First-principles data

Al₄WV₃Nb₄ [P2/m, #10] by MACE-MPA-0 (machine-learned potential) -> polycrystalline transverse sound velocity 3.183 km s⁻¹, Θ_D (elastic) 418.5 K
BiCa₄Au₄Sb₃ [P4̄3m, #215] by PET-MAD-S 1.6 (machine-learned potential) -> polycrystalline transverse sound velocity 1.939 km s⁻¹, Θ_D (elastic) 216.3 K